Simulation summary

Calculations on the aqueous species BiF5²⁻ (distorted square pyramid, spin multiplicity 1) with ωB97M-V/SMD//B3LYP-D4 with no outer waters yield an intrinsic atomic orbital charge on Bi of 1.83 e and a mean intrinsic atomic orbital charge per F ligand of -0.77 e. With HISS, we obtain for a W atom occupying a Hf lattice site in ordered Hf0.5Zr0.5O2 in Pc, #7 (N↑ − N↓ equivalent to 2 μB at q = -2 and 1 μB at q = -3) (remark: one charge is never the lowest (negative U); from an extrapolated curve; such barriers missed their lab check, and real ones can be far lower) a Marcus capture barrier (electron capture at charge -2) of 0.13 eV. With r2SCAN-D4//ωB97X-D3(BJ), we obtain for the gas-phase protolysis MoOCl4 + (CH3)2NNH2 → MoO(CH3N(CH3)NH)Cl3 + HCl (remark: the same calculation in ωB97M-V missed its lab check on transition metals' reaction enthalpies) a reaction enthalpy at 298 K of -55.7 kJ/mol. Calculations on the (110) surface of Ta in Im-3m (unreconstructed) with GGA-PBEsol (remark: not checked against measurements) yield a work function of 4.85 eV. In experiments on the (110) surface of Ta (Im-3m), the work function is 4.8 eV (bcc, single crystal, (110) face, thermionic emission). With r2SCAN-D4/SMD//B3LYP-D4, we obtain for the aqueous cleavage of the Ta-O bond of TaO(OH)2-OTaO(OH)2 (a cluster model of Ta2O5) by Cl⁻ (3 further explicit waters, etchant at 1 mol/L, a path on which the metal first binds the new group) (remark: this method missed its lab check; includes the metal's uptake of water; the metal may hold too few waters; forms with a further bridge, which can be much lower, were left out) a Gibbs energy of the reactant complex relative to the separated reactants (25 °C) of -78.0 kJ/mol, a Gibbs energy of the first transition state relative to the separated reactants (Ta-Cl forms, 25 °C) of -45.1 kJ/mol, a Gibbs energy of the intermediate relative to the separated reactants (with the bond whole and a new group other than water on the metal, 25 °C) of -62.3 kJ/mol, a Gibbs energy of the second transition state relative to the separated reactants (Ta-O breaks, 25 °C) of -19.0 kJ/mol and a Gibbs energy of the product complex relative to the separated reactants (25 °C) of -31.7 kJ/mol. With HSE06, we obtain for a vacancy of In in CuAu-I ordered InGaAs2 in P-4m2 (net spin 2 μB at charge -1 and 1 μB at charge -2) (remark: from an extrapolated curve; such barriers missed their lab check, and real ones can be far lower) a classical capture barrier from the configuration-coordinate curves (hole capture at charge -2) of 0.27 eV. With r²SCAN, we obtain for a Zn atom (bonded to 4 O; 3.20 Å from the defect) at interstitial H (charge -1; as a hydroxyl; nearest metals In at 2.5 Å, Zn at 2.7 Å, Zn at 2.7 Å, Zn at 2.7 Å and Zn at 2.7 Å) in amorphous indium gallium zinc oxide with an atomic ratio of In:Ga:Zn = 1:1:4 (remark: not checked against measurements; a learned potential made the glass; metals trap two of the electrons, and in HSE06 such forms are almost never as stable as charge +1; includes a lasting rearrangement of the glass; without the cell's charged background, about 0.2 eV higher per unit of positive charge; with the core hole its sign may differ) an initial-state Zn 1s binding-energy shift (relative to its element's mean in the defect-free film) of -0.43 eV and an initial-state Zn 1s binding-energy shift (relative to the same atom without the defect) of -0.15 eV. With r²SCAN, we obtain for Cl substituting for Al at the metastable form of the coincidence interface of IrAl(110) with O-terminated α-quartz SiO2(0001) (A = 1.27 nm² per solute, coincidence lattice of 10:6 surface meshes, azimuthal rotation 0°, SiO2 strained by 1.4% and -0.6%) (remark: this method missed its lab check; an idealized interface, with no sites tried inside the SiO2; the partner has distorted; the clean interface may be only metastable; the host has moments that may be an artifact; a lower, rearranged form isn't counted; the conductor would break within itself first; the fracture surfaces are metastable; the bare oxygen-rich face may have a lower form) a Rice-Wang change in the work of separation per solute atom (negative if embrittling) (solute on the IrAl fracture surface) of -4.57 eV and a change in the work of separation per area (solute on the IrAl fracture surface) of -0.58 J/m². Calculations on a Ge atom occupying a S lattice site in cubic CdS in F-43m, #216 with r²SCAN (remark: this charge state isn't settled) yield a distance from the Ge atom to its nearest neighbour, S (charge +1) of 2.37 Å and a displacement of the Ge atom from the lattice site (charge +1) of 0.85 Å. Calculations on single Sb atom on freestanding 1H-MoSe2 monolayer with two adjacent Se column vacancies (four Se atoms missing) with HSE06+rVV10 on r2SCAN+rVV10 geometries (remark: not checked against measurements; leaving the opening costs more) yield a barrier to pass through the sheet from where it lands of 0.89 eV. With HSE06 on r2SCAN geometries, we obtain for an In atom (bonded to 4 O; to 5 O without the defect; 2.50 Å from the defect) at an O vacancy (charge 0; the missing O was bonded to 2 In and 1 Zn; nearest metals In at 1.8 Å, Zn at 2.1 Å, In at 2.5 Å, Ga at 3.1 Å and Ga at 3.6 Å) in amorphous InGaZnO4 of low density (5.24 g/cm³) (remark: such values missed their lab check, which had only other elements; a learned potential made the glass) a quadrupole coupling C_Q of ¹¹⁵In of -288 MHz. Calculations on tetragonal (P42/nmc) HfO2 (clamped to the polar phase's (111) plane at +1% biaxial strain, in its own lowest orientation) with GGA-PBEsol (remark: not checked against measurements) yield a mean optical permittivity of 5.16. Calculations on polar orthorhombic (Pca21) HfO2 with Sc on 12.5% of the cation sites and Ta on 12.5% of the cation sites (stress-free, one quasi-random Hf24Sc4Ta4O64 cell) with r2SCAN+rVV10 (remark: not checked against measurements) yield a Hill bulk modulus of 218 GPa and a Hill shear modulus of 118 GPa. With r2SCAN with spin–orbit coupling, we obtain for SnHgSr in P63mc, #186 (geometry optimized at the r²SCAN level) (remark: its Fermi surface is small, so slight doping could change this greatly) a mean Fermi velocity of 6.15 ×10⁵ m/s. Calculations on a Hf atom occupying an Al lattice site adjacent to a vacant Al site in w-AlN (lowest-energy configuration for each charge state) with r²SCAN (remark: not checked against measurements) yield a transition level above valence band (0/-1) of 1.46 eV, a pressure coefficient of the transition level's height above the valence band (0/-1) of -1 meV/GPa and a pressure coefficient of the transition level's depth below the conduction band (0/-1) of 43 meV/GPa. With ωB97M-V//r2SCAN+rVV10, we obtain for the reaction OH* + aniline → NHPh* + H2O on fully OH-covered 4H-SiC(0001) with one OH on each top Si site (supercell area of 0.98 nm²) (remark: r2SCAN+rVV10 missed its lab check on barriers; a higher saddle may lie on the way; an unconfirmed saddle; on the hexagonally stacked one of this polytype's two terraces) an activation barrier (from the adsorbed state) of 3.40 eV and a transition-state energy (relative to the separated reactants) of 2.73 eV.